Computed values

## Pd2AuIn (Fm-3m)
r2SCAN results
unscreened free-electron (Drude) plasma energy: 7.49 eV
quasi-static Q_LSPR (−ε1/ε2) at 633 nm: 0.66
total solar absorptance of an opaque surface: 31 %
visible transmittance T_vis at a film thickness of 10 nm: 41 %
mean interband ε″ (800–2500 nm): 12

## tetragonal Ca4ScPd5 (P4/mmm, #123)
r2SCAN results
unscreened free-electron (Drude) plasma energy: 4.45 eV
smallest principal Drude plasma energy ħω_p: 3.90 eV
lowest plasmon energy ħω_pl: 9.92 eV
quasi-static Q_LSPR (−ε1/ε2) at 633 nm: 1.2
total solar absorptance of an opaque surface: 32 %
visible transmittance T_vis at a film thickness of 10 nm: 49 %

## cubic ErCu4Ag (F-43m, #216)
r2SCAN results
unscreened free-electron (Drude) plasma energy: 3.88 eV
lowest plasmon energy ħω_pl: 10.24 eV
quasi-static Q_LSPR (−ε1/ε2) at 633 nm: 0.07
total solar absorptance of an opaque surface: 35 %
visible transmittance T_vis at a film thickness of 10 nm: 24 %
mean interband ε″ (800–2500 nm): 37

## cubic TbAs (Fm-3m, #225)
r2SCAN results
unscreened free-electron (Drude) plasma energy: 2.03 eV
lowest plasmon energy ħω_pl: 11.18 eV
total solar absorptance of an opaque surface: 63 %
visible transmittance T_vis at a film thickness of 10 nm: 41 %
mean interband ε″ (800–2500 nm): 7.8

## cubic antiperovskite Mn3InN
r2SCAN results
unscreened free-electron (Drude) plasma energy: 4.35 eV
lowest plasmon energy ħω_pl: 14.18 eV
total solar absorptance of an opaque surface: 48 %
visible transmittance T_vis at a film thickness of 10 nm: 34 %
mean interband ε″ (800–2500 nm): 19

## monoclinic Ba2Au2Sb (C2/m, #12)
r2SCAN+rVV10 results
unscreened free-electron (Drude) plasma energy: 1.81 eV
smallest principal Drude plasma energy ħω_p: 1.14 eV
lowest plasmon energy ħω_pl: 10.40 eV
total solar absorptance of an opaque surface: 59 %
visible transmittance T_vis at a film thickness of 10 nm: 35 %
hyperbolic window width: 0.00 eV

## orthorhombic Mg2ZnGa5 (Pbam, #55)
r2SCAN results
unscreened free-electron (Drude) plasma energy: 8.75 eV
smallest principal Drude plasma energy ħω_p: 8.26 eV
lowest plasmon energy ħω_pl: 13.60 eV
quasi-static Q_LSPR (−ε1/ε2) at 633 nm: 2.4
total solar absorptance of an opaque surface: 12 %
visible transmittance T_vis at a film thickness of 10 nm: 12 %

## hexagonal Eu2PtSi3 (P6/mmm, #191)
r2SCAN results
unscreened free-electron (Drude) plasma energy: 2.41 eV
lowest plasmon energy ħω_pl: 14.43 eV
total solar absorptance of an opaque surface: 54 %
visible transmittance T_vis at a film thickness of 10 nm: 34 %
hyperbolic window width: 0.00 eV
mean interband ε″ (800–2500 nm): 24

## orthorhombic RhCu3Al6 (Pnnm, #58)
r2SCAN results
unscreened free-electron (Drude) plasma energy: 5.78 eV
smallest principal Drude plasma energy ħω_p: 5.04 eV
lowest plasmon energy ħω_pl: 16.68 eV
total solar absorptance of an opaque surface: 36 %
visible transmittance T_vis at a film thickness of 10 nm: 16 %
hyperbolic window width: 0.00 eV

## HfRh (Pm-3m)
r2SCAN results
unscreened free-electron (Drude) plasma energy: 7.09 eV
lowest plasmon energy ħω_pl: 12.24 eV
quasi-static Q_LSPR (−ε1/ε2) at 633 nm: 0.95
total solar absorptance of an opaque surface: 38 %
visible transmittance T_vis at a film thickness of 10 nm: 59 %
mean interband ε″ (800–2500 nm): 14

## tetragonal CaCuIn5 (P4/mmm, #123)
r2SCAN results
unscreened free-electron (Drude) plasma energy: 6.62 eV
smallest principal Drude plasma energy ħω_p: 6.05 eV
lowest plasmon energy ħω_pl: 11.56 eV
quasi-static Q_LSPR (−ε1/ε2) at 633 nm: 1.1
total solar absorptance of an opaque surface: 23 %
visible transmittance T_vis at a film thickness of 10 nm: 19 %

## tetragonal Y5Al3C4 (P4/mbm, #127)
r2SCAN results
unscreened free-electron (Drude) plasma energy: 2.22 eV
smallest principal Drude plasma energy ħω_p: 1.92 eV
lowest plasmon energy ħω_pl: 15.54 eV
total solar absorptance of an opaque surface: 60 %
visible transmittance T_vis at a film thickness of 10 nm: 32 %
hyperbolic window width: 0.00 eV

## orthorhombic GaAl14Ge (Amm2, #38)
r2SCAN results
unscreened free-electron (Drude) plasma energy: 9.32 eV
smallest principal Drude plasma energy ħω_p: 9.08 eV
lowest plasmon energy ħω_pl: 15.91 eV
quasi-static Q_LSPR (−ε1/ε2) at 633 nm: 2.7
total solar absorptance of an opaque surface: 8 %
visible transmittance T_vis at a film thickness of 10 nm: 7 %

## rhombohedral Sc3IrO (R-3c, #167)
r2SCAN results
unscreened free-electron (Drude) plasma energy: 2.96 eV
smallest principal Drude plasma energy ħω_p: 2.53 eV
total solar absorptance of an opaque surface: 54 %
visible transmittance T_vis at a film thickness of 10 nm: 39 %
mean interband ε″ (800–2500 nm): 22

## cubic PdAg2Au (F-43m, #216)
r2SCAN results
unscreened free-electron (Drude) plasma energy: 6.75 eV
quasi-static Q_LSPR (−ε1/ε2) at 633 nm: 0.65
total solar absorptance of an opaque surface: 31 %
visible transmittance T_vis at a film thickness of 10 nm: 36 %
mean interband ε″ (800–2500 nm): 17

## hexagonal Ba2AuGe3 (P-6m2, #187)
r2SCAN results
unscreened free-electron (Drude) plasma energy: 3.96 eV
smallest principal Drude plasma energy ħω_p: 1.31 eV
lowest plasmon energy ħω_pl: 11.22 eV
quasi-static Q_LSPR (−ε1/ε2) at 633 nm: 0.22
total solar absorptance of an opaque surface: 49 %
visible transmittance T_vis at a film thickness of 10 nm: 45 %

## rhombohedral Ti2AuC (R-3m, #166)
r2SCAN results
unscreened free-electron (Drude) plasma energy: 3.71 eV
smallest principal Drude plasma energy ħω_p: 2.65 eV
lowest plasmon energy ħω_pl: 12.75 eV
total solar absorptance of an opaque surface: 44 %
visible transmittance T_vis at a film thickness of 10 nm: 32 %
hyperbolic window width: 0.00 eV

## rhombohedral Sr6PdPt (R-3, #148)
r2SCAN results
unscreened free-electron (Drude) plasma energy: 2.08 eV
lowest plasmon energy ħω_pl: 5.21 eV
quasi-static Q_LSPR (−ε1/ε2) at 633 nm: 1.1
total solar absorptance of an opaque surface: 40 %
visible transmittance T_vis at a film thickness of 10 nm: 58 %
hyperbolic window width: 0.00 eV

## monoclinic Ba2PtZn2 (C2/m, #12)
r2SCAN results
unscreened free-electron (Drude) plasma energy: 2.79 eV
smallest principal Drude plasma energy ħω_p: 2.48 eV
lowest plasmon energy ħω_pl: 8.64 eV
quasi-static Q_LSPR (−ε1/ε2) at 633 nm: 0.57
total solar absorptance of an opaque surface: 42 %
visible transmittance T_vis at a film thickness of 10 nm: 42 %

## monoclinic Ba2Ga4Al (P21/m, #11)
r2SCAN results
unscreened free-electron (Drude) plasma energy: 2.63 eV
smallest principal Drude plasma energy ħω_p: 1.94 eV
lowest plasmon energy ħω_pl: 11.31 eV
total solar absorptance of an opaque surface: 41 %
visible transmittance T_vis at a film thickness of 10 nm: 16 %
hyperbolic window width: 0.00 eV

## orthorhombic HfWCr (Imma, #74)
r2SCAN results
unscreened free-electron (Drude) plasma energy: 3.90 eV
smallest principal Drude plasma energy ħω_p: 3.71 eV
lowest plasmon energy ħω_pl: 9.86 eV
total solar absorptance of an opaque surface: 38 %
visible transmittance T_vis at a film thickness of 10 nm: 12 %
hyperbolic window width: 0.00 eV

## orthorhombic Ni2AuSn (Pmmn, #59)
r2SCAN results
unscreened free-electron (Drude) plasma energy: 6.18 eV
smallest principal Drude plasma energy ħω_p: 5.86 eV
lowest plasmon energy ħω_pl: 13.42 eV
total solar absorptance of an opaque surface: 41 %
visible transmittance T_vis at a film thickness of 10 nm: 36 %
hyperbolic window width: 0.00 eV

## orthorhombic Cu5AlSi (Cmcm, #63)
r2SCAN results
unscreened free-electron (Drude) plasma energy: 5.61 eV
smallest principal Drude plasma energy ħω_p: 5.05 eV
lowest plasmon energy ħω_pl: 17.16 eV
quasi-static Q_LSPR (−ε1/ε2) at 633 nm: 0.52
total solar absorptance of an opaque surface: 33 %
visible transmittance T_vis at a film thickness of 10 nm: 23 %

## monoclinic CoNi2Ir (P2/m, #10)
r2SCAN results
unscreened free-electron (Drude) plasma energy: 6.28 eV
smallest principal Drude plasma energy ħω_p: 5.47 eV
lowest plasmon energy ħω_pl: 16.49 eV
quasi-static Q_LSPR (−ε1/ε2) at 633 nm: 0.48
total solar absorptance of an opaque surface: 27 %
visible transmittance T_vis at a film thickness of 10 nm: 15 %